{"compound": "c-In₂O₃", "system": "pair made of a tin-on-indium substitution and a magnesium-on-indium substitution, charge 0, on the In site with 6 O at 2.13 to 2.23 Å and the In site with 6 O at 2.18 Å", "method": "r2SCAN", "remark": "such values missed their lab check", "initial-state EB(defective) − EB(pristine) for O 1s, averaged over 2 atoms 1.4 Å from the defect center [eV]": -0.08, "initial-state ΔBE(O 1s) vs. defect-free crystal (single atom at r = 2.6 Å from defect center) [eV]": 0.29, "initial-state ΔBE(O 1s) vs. defect-free crystal (single atom at r = 2.7 Å from defect center) [eV]": -0.44, "oxygen 1s initial-state core-level shift (CLS) in binding energy with respect to the pristine crystal, for the one atom with the lower value among 2 inequivalent types 2.8 Å from the center of the defect [eV]": -0.41, "initial-state O 1s core-level binding energy shift relative to the pristine crystal for an atom 2.8 Å from the defect center (higher value of 2 inequivalent site types at that distance) [eV]": 0.29, "initial-state ΔBE(O 1s) vs. defect-free crystal (single atom at r = 3.1 Å from defect center) [eV]": -0.43}
{"compound": "monoclinic HfO₂", "space_group": "P2₁/c, #14", "system": "pair made of a vacancy on the oxygen sublattice and a scandium-on-hafnium substitution, charge +1, on the O site with 3 Hf at 2.04 to 2.14 Å", "method": "r2SCAN", "remark": "such values missed their lab check", "oxygen 1s initial-state core-level shift (CLS) in binding energy with respect to the pristine crystal, for the one atom with the lower value among 2 inequivalent types 3.1 Å from the center of the defect [eV]": 0.07, "initial-state O 1s core-level binding energy shift relative to the pristine crystal for an atom 3.1 Å from the defect center (higher value of 2 inequivalent site types at that distance) [eV]": 0.23, "oxygen 1s initial-state core-level shift (CLS) in binding energy with respect to the pristine crystal, for the one atom with the lower value among 2 inequivalent types 3.2 Å from the center of the defect [eV]": 0.40, "initial-state O 1s core-level binding energy shift relative to the pristine crystal for an atom 3.2 Å from the defect center (higher value of 2 inequivalent site types at that distance) [eV]": 0.76, "initial-state ΔBE(O 1s) vs. defect-free crystal (single atom at r = 3.3 Å from defect center) [eV]": 0.22, "initial-state ΔBE(O 1s) vs. defect-free crystal (single atom at r = 4.2 Å from defect center) [eV]": 0.19}
{"compound": "monoclinic ZrO₂", "space_group": "P2₁/c, #14", "system": "pair made of interstitial hydrogen and a tantalum-on-zirconium substitution, charge 0", "method": "r2SCAN", "remark": "such values missed their lab check", "oxygen 1s initial-state core-level shift (CLS) in binding energy with respect to the pristine crystal, for the one atom with the lower value among 2 inequivalent types 1.9 Å from the center of the defect [eV]": 0.09, "initial-state O 1s core-level binding energy shift relative to the pristine crystal for an atom 1.9 Å from the defect center (higher value of 2 inequivalent site types at that distance) [eV]": 0.25, "initial-state ΔBE(O 1s) vs. defect-free crystal (single atom at r = 2.0 Å from defect center) [eV]": 0.40, "initial-state ΔBE(O 1s) vs. defect-free crystal (single atom at r = 2.1 Å from defect center) [eV]": 0.01, "initial-state ΔBE(O 1s) vs. defect-free crystal (single atom at r = 2.8 Å from defect center) [eV]": 0.06, "initial-state ΔBE(O 1s) vs. defect-free crystal (single atom at r = 2.9 Å from defect center) [eV]": 0.00}